Compound	Space group	Method	Result
Ga₂RhV	Fm3̄m	r²SCAN	enthalpy of formation -0.50 eV atom⁻¹
BaCa6	C2/m	r²SCAN	d ln μ/d ln V of the magnetic moment μ 1.98; bulk modulus B 15.0 GPa